Simulation summary

| Crystal | Symmetry | System | Theory | Remark | Result | observed |
|---|---|---|---|---|---|---|
| LuFe2Pb2 | I4/mmm | - | MS2 | - | electronic density of states near the Fermi level (within about 0.2 eV) 0.664 states/eV per atom; DOS spin polarization near E_F -12.53 %; largest atomic spin magnetic moment 2.424 Bohr magnetons | - |
| Fe3NiP4 | Pm | +3% uniaxial strain along [100] | GGA-PBEsol | - | electronic density of states near the Fermi level (within about 0.2 eV) 0.489 states/eV per atom; energy difference ΔE with respect to the unstrained lattice 11.01 meV per atom; axial stress under uniaxial loading (tensile positive) 10.18 GPa | - |
| In₄GaAsSb₄ | R3̄m, no. 166 | pressure: 2 GPa | LAK | doubtful | electronic density of states near the Fermi level (within about 0.2 eV) 0.557 states/eV per atom | - |
| Heusler Co₂MnGa | - | uniaxial strain ε = +3% along [110] | GGA-PBEsol | - | electronic density of states near the Fermi level (within about 0.2 eV) 0.567 states/eV per atom; ⟨v_F⟩ 1.927 10⁵ m/s; DOS spin polarization near E_F 73.03 %; largest atomic spin magnetic moment 2.583 Bohr magnetons; energy difference ΔE with respect to the unstrained lattice 7.871 meV per atom; axial stress under uniaxial loading (tensile positive) 7.773 GPa | unstrained Co2MnGa (L21, Fm-3m): ordered moment 3 μB (for Mn) |